DFT results

| Formula | Space group | Case | Functional | Result |
|---|---|---|---|---|
| SrPd₂Sb₂ | P4/nmm | (101) face, a half-occupied layer of Sr termination above a half-occupied layer of Sr and PdSb | r2SCAN meta-GGA | surface energy γ 0.75 J m⁻² |
| Li3NdBi2 | P-3m1 | (01-11) surface, ending in Li over Li and Bi and, on the other side, ending in Li over Bi | r2SCAN meta-GGA | averaged surface energy E_surf 0.54 J m⁻²; mean surface stress (f_xx + f_yy)/2 (tension positive) 0.4 N/m |
| BiSb₃Te₆ | R-3m | vacant Bi site | HSE06 hybrid DFT | acceptor ionization energy (0/-) 0.00 eV; acceptor level (0/-) below E_c 0.52 eV; double acceptor level (-/2-) above E_v 0.00 eV; double acceptor level (-/2-) below E_c 0.52 eV; triple acceptor level (2-/3-) above E_v 0.00 eV; triple acceptor level (2-/3-) below E_c 0.52 eV |
| Ti6Ge5 | Ibam | (110) surface, ending in Ge over Ge and Ge | r2SCAN meta-GGA | vacuum work function 4.81 eV |